Within r²SCAN, In2Al2N3P (space group Pmm2, No. 25) (biaxial ε_∥ = +0.75%, (001) plane) is found to have a lattice constant a of 3.451 Å, a lattice constant b of 3.561 Å, a lattice constant c of 9.749 Å, a density of 4.944 g/cm³, a mean distance to the nearest neighbour of 2.054 Å and a shortest distance from N to its first shell of neighbours of 1.939 Å.